{"formula": "Na2HgOBr2", "sg": "Cmcm, orthorhombic", "xc": "r2SCAN+rVV10", "shortest Hg–O bond length [Å]": 2.02, "shortest Na–O bond length [Å]": 2.29, "shortest Na–Br bond length [Å]": 2.84}
{"formula": "C20H10Cl6O2", "sg": "P-1, triclinic", "xc": "r2SCAN+rVV10", "shortest C–H bond length [Å]": 1.08, "shortest C–O bond length [Å]": 1.21, "minimum C–C interatomic distance [Å]": 1.36, "shortest C–Cl bond length [Å]": 1.69}
{"formula": "LiAgSn2S4", "sg": "Fmm2, orthorhombic", "xc": "DFT (r2SCAN)", "shortest Li–S bond length [Å]": 2.44, "shortest Sn–S bond length [Å]": 2.54, "shortest Ag–S bond length [Å]": 2.59}
{"formula": "V4Ni5Rh4", "sg": "I4/m, tetragonal", "xc": "DFT (r2SCAN)", "minimum Ni–Ni interatomic distance [Å]": 2.45, "shortest V–Rh bond length [Å]": 2.46, "shortest V–Ni bond length [Å]": 2.47}
{"formula": "Cd2Ru(CN)6", "sg": "P-31m, trigonal", "xc": "DFT (r2SCAN)", "shortest C–N bond length [Å]": 1.17, "shortest Ru–C bond length [Å]": 2.00, "shortest Cd–N bond length [Å]": 2.36}
{"formula": "Ca2ScGaSe5", "sg": "Cmc21", "xc": "DFT (r2SCAN)", "shortest Ga–Se bond length [Å]": 2.33, "shortest Sc–Se bond length [Å]": 2.63, "shortest Ca–Se bond length [Å]": 2.96}
{"formula": "Y5Sb3S", "sg": "P6_3/mcm, hexagonal", "xc": "r2SCAN+rVV10", "shortest Y–S bond length [Å]": 2.78, "shortest Y–Sb bond length [Å]": 3.10}
{"formula": "C18H10S2", "sg": "P2_1/c, monoclinic", "xc": "r2SCAN+rVV10", "shortest C–H bond length [Å]": 1.08, "minimum C–C interatomic distance [Å]": 1.36, "shortest C–S bond length [Å]": 1.72}
{"formula": "TlAsH2Cl8", "sg": "P-1, triclinic", "xc": "r2SCAN+rVV10", "shortest H–Cl bond length [Å]": 1.45, "shortest As–Cl bond length [Å]": 2.49, "shortest Tl–Cl bond length [Å]": 2.54}
{"formula": "NaCa2PuF8", "sg": "I4/mmm, tetragonal", "xc": "r2SCAN+U", "shortest Ca–F bond length [Å]": 2.37, "shortest Pu–F bond length [Å]": 2.38, "shortest Na–F bond length [Å]": 2.43}
{"formula": "Pd3Au12In", "sg": "P4/mmm, tetragonal", "xc": "DFT (r2SCAN)", "minimum Au–Au interatomic distance [Å]": 2.85, "shortest Pd–Au bond length [Å]": 2.86, "shortest Au–In bond length [Å]": 2.93}
{"formula": "TaNb3Mo", "sg": "P-1, triclinic", "xc": "DFT (r2SCAN)", "shortest Ta–Mo bond length [Å]": 2.77, "shortest Nb–Mo bond length [Å]": 2.78}
{"formula": "Sr12MgAu5", "sg": "Immm", "xc": "DFT (r2SCAN)", "minimum Au–Au interatomic distance [Å]": 2.96, "shortest Sr–Au bond length [Å]": 3.14, "shortest Sr–Mg bond length [Å]": 3.80}
{"formula": "InV4Se8", "sg": "R-3m, rhombohedral", "xc": "DFT (r2SCAN)", "shortest V–Se bond length [Å]": 2.54, "shortest In–Se bond length [Å]": 2.77}
{"formula": "Rb2NaMnO4", "sg": "P2_1/m, monoclinic", "xc": "r2SCAN+U", "shortest Mn–O bond length [Å]": 1.68, "shortest Na–O bond length [Å]": 2.26, "shortest Rb–O bond length [Å]": 2.81}
{"formula": "SrAgScTe2Se", "sg": "Cmcm, orthorhombic", "xc": "r2SCAN+rVV10", "shortest Ag–Se bond length [Å]": 2.61, "shortest Ag–Te bond length [Å]": 2.72, "shortest Sc–Se bond length [Å]": 2.89, "shortest Sr–Se bond length [Å]": 3.15}
{"formula": "K2BrCl8", "sg": "P-1, triclinic", "xc": "r2SCAN+rVV10", "minimum Cl–Cl interatomic distance [Å]": 2.21, "shortest Br–Cl bond length [Å]": 2.33, "shortest K–Cl bond length [Å]": 3.13}
{"formula": "ErZn3P3", "sg": "P6_3/mmc, hexagonal", "xc": "DFT (r2SCAN)", "shortest Zn–P bond length [Å]": 2.28, "shortest Er–P bond length [Å]": 2.82}
{"formula": "MnTaVO6", "sg": "P-31c, trigonal", "xc": "r2SCAN+U", "shortest V–O bond length [Å]": 1.88, "shortest Ta–O bond length [Å]": 1.98, "shortest Mn–O bond length [Å]": 2.18}
{"formula": "C10H32CoN6O16S2", "sg": "P-1, triclinic", "xc": "r2SCAN+U+rVV10", "shortest H–O bond length [Å]": 0.98, "shortest N–H bond length [Å]": 1.02, "shortest H–C bond length [Å]": 1.08, "shortest N–C bond length [Å]": 1.32, "shortest O–S bond length [Å]": 1.48, "shortest Co–O bond length [Å]": 2.07}
{"formula": "ZrNbAl", "sg": "I4/mmm, tetragonal", "xc": "DFT (r2SCAN)", "minimum Nb–Nb interatomic distance [Å]": 2.75, "shortest Nb–Al bond length [Å]": 2.82, "shortest Zr–Al bond length [Å]": 2.84}
{"formula": "CoSbAs", "sg": "Pmn2_1, orthorhombic", "xc": "DFT (r2SCAN)", "shortest Co–As bond length [Å]": 2.35, "shortest Co–Sb bond length [Å]": 2.52}
{"formula": "Ac2ZnMnO6", "sg": "C2/m, monoclinic", "xc": "r2SCAN+U", "shortest Mn–O bond length [Å]": 1.91, "shortest Zn–O bond length [Å]": 2.06, "shortest Ac–O bond length [Å]": 2.58}
{"formula": "ordered Ba0.5Sr0.5Ni2Ge", "sg": "P-6m2, hexagonal", "xc": "DFT (r2SCAN)", "shortest Ni–Ge bond length [Å]": 2.40, "shortest Sr–Ni bond length [Å]": 2.95, "shortest Ba–Ni bond length [Å]": 3.11}
{"formula": "Sc2NiAl3", "sg": "P63/mmc", "xc": "DFT (r2SCAN)", "shortest Ni–Al bond length [Å]": 2.56, "shortest Sc–Al bond length [Å]": 2.99}
{"formula": "Sr2MgIr2Ga", "sg": "Ibam", "xc": "DFT (r2SCAN)", "shortest Ir–Ga bond length [Å]": 2.53, "shortest Mg–Ir bond length [Å]": 2.67, "shortest Sr–Ir bond length [Å]": 3.12}
{"formula": "NaTl2AgI4", "sg": "P2/m", "xc": "r2SCAN+rVV10", "shortest Ag–I bond length [Å]": 3.09, "shortest Na–I bond length [Å]": 3.16, "shortest Tl–I bond length [Å]": 3.43}
{"formula": "Mo3Mn3Si2", "sg": "R32, rhombohedral", "xc": "DFT (r2SCAN)", "shortest Mo–Mn bond length [Å]": 2.38, "shortest Mn–Si bond length [Å]": 2.63}
{"formula": "AgC4O2Br2", "sg": "P2_1/c, monoclinic", "xc": "r2SCAN+rVV10", "shortest C–O bond length [Å]": 1.25, "minimum C–C interatomic distance [Å]": 1.39, "shortest C–Br bond length [Å]": 1.88, "shortest Ag–O bond length [Å]": 2.20}
{"formula": "Y3Ir2Si4", "sg": "C2/m, monoclinic", "xc": "DFT (r2SCAN)", "shortest Ir–Si bond length [Å]": 2.31, "shortest Y–Si bond length [Å]": 3.08, "shortest Y–Ir bond length [Å]": 3.09}
{"formula": "HfMn2", "sg": "P6_3/mmc, hexagonal", "xc": "DFT (r2SCAN)", "minimum Mn–Mn interatomic distance [Å]": 2.50, "shortest Hf–Mn bond length [Å]": 2.98}
{"formula": "HgZr(AsO4)2", "sg": "C2/m, monoclinic", "xc": "DFT (r2SCAN)", "shortest As–O bond length [Å]": 1.67, "shortest Hg–O bond length [Å]": 2.02, "shortest Zr–O bond length [Å]": 2.04}